First-principles data

HfZrGe2O8 [C2], Hf_Ge (q = 0) center (site 1 of 2), 24-atom cell, from the pure elements
functional: SevenNet-l3i5 (machine-learned potential)
defect formation energy: -5.11 eV

MgO, (001) film, about 8 Å thick, with Zn for the outermost Mg
functional: HSE06@PBE
ionization potential: 6.28 eV

AlCu [P-6m2], (11-20) surface, 11.0 Å film
functional: r²SCAN
calculated bandgap: 0.00 eV
experimental value: bulk AlCu (body-centered orthorhombic): band gap = 0 eV (metallic, no gap)

D022 TiAl3 [I4/mmm], V_Ti (q = 0) center, 36-atom cell, Al-rich
functional: r²SCAN
defect formation energy: 0.94 eV

MgCdS2 [P3m1], (11-20) surface, 8.1 Å film
functional: DFT-LDA
CBM depth below vacuum: 4.07 eV

In2NCl [Pmn21], sheet, 1 layer
functional: HSE06@PBE
calculated direct band gap: 1.819 eV

In3As2Sb [P1], Mg substituting for In (site 4 of 6), 1 in 12
functional: PET-OMAD-S (machine-learned potential)
substitutional energy: -0.08 eV

Hf3Ge2 [P4/mbm], (100)-oriented surface, 7.1 Å film
functional: GGA-PBEsol
workfunction: 3.98 eV

MoPt2-type VPt2
functional: PW91+SOC
mean density of states in a window of roughly ±0.2 eV centred on EF: 0.750 states/eV per atom
⟨vF⟩: 4.162 10⁵ m/s

Ge6Si [P1], Ga_Ge center (site 1 of 12), 1 in 24
functional: MACE-MPA-0 (machine-learned potential)
substitutional energy: 0.14 eV

MoAg [P21/m], (010)-oriented surface, 6.1 Å film
functional: EAM (force field)
remark: doubtful
surface energy σ: 1.54 J m-2

CaZrTe3 [Pnma]
functional: r²SCAN
calculated bandgap: 0.26 eV